First-principles data

With r²SCAN+rVV10, we obtain for Ge3SeS2 in C2/m an elongation of the equilibrium shape of 1.01, a flatness of the equilibrium shape of 2.34, a share of the equilibrium shape on its main form of face of 49 %, a mean surface energy of the equilibrium shape of 0.24 J/m², a formation energy of a 5 nm particle of -0.208 eV per atom and a sphericity of the equilibrium shape of 0.81.